* Na2Zn3Te4 [P-43m, cubic], ε_biax = +0.5% in the (111) plane: DFT-LDA mh* (harmonic average over directions) 0.234 m_e, ΔE vs. the undeformed cell 0.104 meV per atom, average in-plane stress (σxx + σyy)/2 (tensile > 0) 0.151 GPa
* YScInN3 [I4mm]: DFT (PBEsol) mh* (harmonic average over directions) 0.360 m_e, VRH shear modulus G 109.2 GPa, Hill-averaged Young's modulus 270.8 GPa, second-order elastic constant C11 337.2 GPa, second-order elastic constant C12 69.60 GPa
* CdHg5Te6 [C2, monoclinic], ε_biax = +1% in the (001) plane: GLLB-SC mh* (harmonic average over directions) 0.658 m_e
* ordered Mg0.75Zn0.25Se [P-43m, cubic]: AM05 mh* (harmonic average over directions) 0.432 m_e, VRH shear modulus G 18.32 GPa, Hill-averaged Young's modulus 49.09 GPa, second-order elastic constant C11 65.77 GPa, second-order elastic constant C12 43.67 GPa
* NaLaHf2O6 [I-42m, tetragonal]: DFT (PBE) mh* (harmonic average over directions) 1.225 m_e
* YSc3O6 [R3]: DFT (PBE) mh* (harmonic average over directions) 1.118 m_e
* Ge4SSe3 [Pm]: rev-vdW-DF2 mh* (harmonic average over directions) 0.520 m_e
* beta-Cu2HgI4 [I-42m, tetragonal], ε_biax = -2.4% in the (100) plane: DFT-LDA mh* (harmonic average over directions) 0.362 m_e, ΔE vs. the undeformed cell 3.087 meV per atom, average in-plane stress (σxx + σyy)/2 (tensile > 0) -0.734 GPa
* AlGa2As3 [I-4m2]: DFT (PBEsol) mh* (harmonic average over directions) 0.125 m_e
* NaLiClBr [R3m]: DFT (PBE) (remark: doubtful) mh* (harmonic average over directions) 1.047 m_e
* GeSi11 [Pmm2, orthorhombic], [010] axis strained uniaxially by +3%: optB88-vdW mh* (harmonic average over directions) 0.216 m_e, ΔE vs. the undeformed cell 8.704 meV per atom, σ_uniaxial (tensile > 0) 4.432 GPa
* LiBiSeTe [Pmn21, orthorhombic], uniaxially strained by +3% along [001], zero transverse strain: DFT (PBEsol) mh* (harmonic average over directions) 0.781 m_e, ΔE vs. the undeformed cell 2.938 meV per atom, σ_uniaxial (tensile > 0) 1.184 GPa